Calculated properties

C (space group Fd-3m), Ge on C's site next to Mg on C's site, charge -1, spin 1/2, about Cs symmetry; r2SCAN on HSE06 geometries; total net spin on carbon atoms: 0.97 electrons; total net spin on germanium atoms: 0.01 electrons; total net spin on magnesium atoms: 0.02 electrons
intermetallic Ni$_{2}$Al$_{3}$ (space group P$\bar{3}$m1), Ir diffusion by exchange with a vacancy, on the Ni sublattice, in a pair with one Ni vacancy; optB86b-vdW on r2SCAN geometries (remark: the same calculation in r2SCAN missed its lab check); activation energy for diffusion with a frozen-in vacancy concentration: 2.92 eV
beta-gallium oxide (space group C2/m), H–Li defect pair (H$_\text{i}$–Li$_\text{Ga}$), charge 0, spin 1/2, on the Ga site with 4 O at a mean 1.84 Å, about C1 symmetry, nucleus: Ga with 6 O at 1.92 to 2.08 Å, 2.0 Å from the atom with the most spin; r2SCAN on HSE06 geometries; ∫(ρ↑ − ρ↓) dV over the atom's Voronoi cell: -0.007 electrons
zircon-type ZrSiO$_{4}$, Al–Al defect pair (Al$_\text{Si}$–Al$_\text{Si}$), charge -1, spin 1/2, about Cs symmetry, nucleus: Zr with 8 O at 2.08 to 2.32 Å, 2.22 Å from the atom with the most spin; HSE06 (remark: this charge is never the stable one; the isotropic part is numerically unsure by about 3 MHz; the isotropic part lacks core polarization); zirconium-91 principal hyperfine coupling (smallest in magnitude): 8.65 MHz; ⁹¹Zr hyperfine interaction tensor eigenvalue of second-largest magnitude: 9.05 MHz; A(⁹¹Zr) principal value (largest in magnitude): 10.5 MHz
4H-silicon carbide (space group P6$_{3}$mc), Ge–B defect pair (Ge$_\text{Si}$–B$_\text{C}$), 4H polytype, charge +1, spin 1, on the hexagonal site of Si and the quasi-cubic site of C, about C1 symmetry, nucleus: Si with 3 C at 1.87 to 1.88 Å and 1 B at 2.00 Å, 2.0 Å from the atom with the most spin; PBEsol on HSE06 geometries (remark: the ground state is unsure); ∫(ρ↑ − ρ↓) dV over the atom's Voronoi cell: 0.062 electrons
clean Ir(111) surface, band of the Ir-H stretch of IrH bonded to 9 Ir (one mode per cell) at the reacting site after the step OH* → O* + H* (earlier: OH is adsorbed alone), cell covering 1.0 square nanometres; r2SCAN+rVV10 (remark: the product may have lower forms); average length of the stretching bonds: 1.590 angstrom; Cartesian harmonic force constant k coupling the two atoms along their bond: 16.6 eV/Å²
rutile tin dioxide (space group P4$_{2}$/mnm), Ga–F defect pair (Ga$_\text{Sn}$–F$_\text{O}$), charge +1, spin 1/2, about Cs symmetry, nucleus: Sn with 6 O at 2.05 to 2.10 Å, 4.71 Å from the atom with the most spin, mean of 2 alike; DD-PBE0 on HSE06 geometries; ∫(ρ↑ − ρ↓) dV over the atom's Voronoi cell: 0.000 electrons
bare Ru(0001) surface, ordered monolayer of the carboxylic acid C19H38O2 (R-COOH → RCOO* + ½ H2, R = octadecyl); rev-vdW-DF2 (remark: this kind of calculation missed its lab check); most favourable monolayer density in terms of energy per molecule (of 3.97, 4.54 and 5.29): 4.54 molecules/nm²
ZrCl$_{4}$ + CH$_{3}$SH → Zr(CH$_{3}$S)Cl$_{3}$ + HCl (gas-phase protonolysis); transition-state theory with Eckart tunneling on ωB97M-V//ωB97X-D3(BJ) (remark: this method missed its lab check on rates); log10 of the reaction efficiency k/k$_{coll}$ at 100 °C in the high-pressure limit: -13.0; log10 of the reaction efficiency k/k$_{coll}$ at 200 °C in the high-pressure limit: -11.1; log10 of the reaction efficiency k/k$_{coll}$ at 300 °C in the high-pressure limit: -9.9; log10 of the reaction efficiency k/k$_{coll}$ at 400 °C in the high-pressure limit: -9.0
CH$_{2}$CHCH$_{2}$(ads) → CH$_{2}$CHCH(ads) + H(ads) on Ni-terminated δ-Ni$_{2}$Si(100) (axes b < a < c), Si-precovered at 11.5 nm⁻², 1.05 nm² of surface per periodic cell; r2SCAN+rVV10//rev-vdW-DF2 (remark: the same calculation in rev-vdW-DF2 missed its lab check on clean surfaces' barriers; the surface itself rearranges; the layer rearranges into a higher form than its reference, and a lower one may exist; the barrier may be too high, as the path starts above the reactants' lowest state); activation energy of the reverse reaction from the separately adsorbed products: 1.26 eV
zinc blende gallium arsenide, vacancy–Si defect pair (V$_\text{As}$–Si$_\text{As}$), charge -1, spin 1/2, about C1 symmetry, nucleus: As with 4 Ga at 2.45 to 2.49 Å, 2.49 Å from the atom with the most spin; HSE06 (remark: this charge is never the stable one; the isotropic part lacks core polarization; in a test radical the isotropic part was over 25% off the all-electron value); principal HFCC A(⁷⁵As), smallest in magnitude: 108 MHz; intermediate-magnitude principal value of the ⁷⁵As hyperfine tensor: 113 MHz; largest-magnitude principal value of the ⁷⁵As hyperfine tensor: 161 MHz
Mo at the coincidence interface of Rh(111) with N-terminated wurtzite AlN(000-1), substituting on the most open Rh site, one solute atom per 0.75 nm², matched at 4:3 surface cells, rotated by 30°, AlN strained by -0.1% and -0.1%; r2SCAN (remark: not checked against measurements; an idealized interface, with no sites tried inside the AlN); solute segregation energy, referenced to a substitutional site in bulk Rh (negative values favour segregation): -0.12 eV
rutile TiO$_{2}$ supercell (8 formula units) containing 1 oxygen vacancy and 2 Al substituting for Ti, lowest-energy config. found, (001) film strained to match RuO$_{2}$, s.g. Cm, ideal rutile axes a ≤ b; LDA (remark: not checked against measurements; the film keeps a shear from its dopants' order); lattice parameter a: 4.431 angstrom; lattice constant b: 4.431 angstrom; c: 2.962 angstrom
isolated Au(ads) on biaxially strained Cu(110) (ε = −3%, compressive); r2SCAN+rVV10 (remark: this method missed its lab check on metal adatoms); adsorption energy referenced to the isolated gas-phase atom (negative if bound): -4.006 eV
single P atom adsorbed on Fe(100); transition-state theory on r2SCAN+rVV10 with RPBE's prefactor (remark: this method missed its lab check on barriers); hopping rate per path in the easiest direction at 25 °C: 4.8e-15 s⁻¹; hopping rate per path in the easiest direction at 100 °C: 1.3e-09 s⁻¹; hopping rate per path in the easiest direction at 250 °C: 0.0021 s⁻¹; hopping rate per path in the easiest direction at 400 °C: 5.9 s⁻¹
magnesium and molybdenum co-doped ZrO$_{2}$, monoclinic P21/c polymorph, 6.25% and 6.25% of cation sites respectively, fully relaxed, single Zr$_{28}$Mg$_{2}$Mo$_{2}$O$_{64}$ SQS; r2SCAN+rVV10 (remark: not checked against measurements); pseudocubic short-axis length: 5.106 angstrom; median of the three pseudocubic lattice parameters: 5.205 angstrom; longest cell edge in the pseudocubic setting: 5.273 angstrom
fluorine-terminated anatase TiO$_{2}$(101) (5.2 terminal F/nm², 5.2 bridging F/nm²), C atom (bonded to 3 H and C; C-C 1.49 Å) of intact adsorbed acetylacetone (enol), at a coverage of 0.86/nm²; r2SCAN ΔSCF on r2SCAN+rVV10 geometries (remark: its lab check passed, but had no case like this; a bond of the surface opens); C 1s binding energy (referenced to the vacuum level of the adsorbate-free surface, calibrated to one measured line): 291.56 eV
gas-phase protolysis Sn(N(CH$_{3}$)$_{2}$)4 + N$_{2}$H$_{4}$ → Sn(N(CH$_{3}$)$_{2}$)3(NH$_{2}$NH) + HN(CH$_{3}$)$_{2}$; transition-state theory with Eckart tunneling on PBE0-D3(BJ)//ωB97X-D3(BJ) (remark: the same calculation in ωB97M-V missed its lab check on rates); common logarithm of the high-pressure limiting rate coefficient in cm³ molecule⁻¹ s⁻¹ at 100 °C: -18.1; common logarithm of the high-pressure limiting rate coefficient in cm³ molecule⁻¹ s⁻¹ at 200 °C: -17.4; common logarithm of the high-pressure limiting rate coefficient in cm³ molecule⁻¹ s⁻¹ at 300 °C: -16.8; common logarithm of the high-pressure limiting rate coefficient in cm³ molecule⁻¹ s⁻¹ at 400 °C: -16.4
SiHCl3 adsorbed on a free monolayer of WSe2, coverage 0.66 per nm², intact; rev-vdW-DF2//r2SCAN+rVV10 (remark: not checked against measurements); energy of adsorption, negative when adsorption is favorable: -0.34 eV
cubic zinc sulfide, Cr replacing Zn (Cr$_\text{Zn}$), charge-state-specific ground-state geometry; DD-r2SCAN (remark: not checked against measurements); defect relaxation volume for q = 0: 4.5 Å^3; lowest (most negative or least positive) strain derivative of the formation energy among defect orientations, (001) biaxial tension, q = 0: -63 meV/%; biaxial strain coefficient of the defect formation energy ((001) plane, tensile positive), highest value over all orientations, charge state 0: 5 meV/%; strain derivative of the defect formation energy for uniaxial stress along [110] (tensile strain positive), charge state 0, minimum over defect orientations: -32 meV/%; rate of change of the formation energy with uniaxial-stress tensile strain along [110], q = 0, highest value over orientations: 2 meV/%
β-Ga2O3 (C2/m) with Y on 1.67% of the Ga sites (6.3×10²⁰ cm⁻³), periodic array of neutral dopants, site beside 6 O, at the undoped r2SCAN lattice, no spin-orbit coupling; LAK on r2SCAN geometries (remark: not checked against measurements); scattering potential of the dopant for conduction electrons (product of cell volume and r.m.s. matrix element, wave vector change 0.56 Å⁻¹, 0.92 eV from the band edge): 27 eV Å³
reaction Sc(N(CH3)2)3* → Sc(N(CH3)2)2* + N(CH3)2* on Al/Sc-terminated Al3Sc(111) precovered with 6.9 CH3 per nm², 2.03 nm² of surface per periodic cell; rev-vdW-DF2 (remark: this method missed its lab check on clean surfaces' barriers; getting through the layer probably has a higher barrier; it binds differently on the clean surface); E$_{TS}$(covered) − E$_{TS}$(clean), both relative to the gas phase: 1.69 eV
bixbyite indium oxide, Os replacing In (Os$_\text{In}$), In site with O coordination number 6 and average bond distance 2.18 Å, supercell moment 3 μB for charge +2, 2 μB for charge +1; HSE06 (remark: the host also self-traps holes; such energies were too low in their lab check); vertical luminescence energy for valence-band hole capture, initial defect charge +1: 1.37 eV
bare Al(111), ordered monolayer of the carboxylic acid C3H6O2 (R-COOH → RCOO* + ½ H2, R = ethyl), 4.84 molecules per nm², 1 per cell; r2SCAN+rVV10 on rev-vdW-DF2 geometries (remark: not checked against measurements); bare-substrate work function: 4.20 eV